DFT results

At the r²SCAN on r²SCAN+rVV10 geometries level, 2H-MoSe₂:P (P63/mmc, [P] = 5.0×10²⁰ cm⁻³, 1.56% of Se sites) (bulk layered material, ordered neutral dopants, lattice constants fixed at pristine r2SCAN+rVV10 values, SOC neglected) (remark: not checked against measurements) shows a variation with doping of E_c − E_CBM for the valley at 0.25 of the way from K to H of -0.015 eV.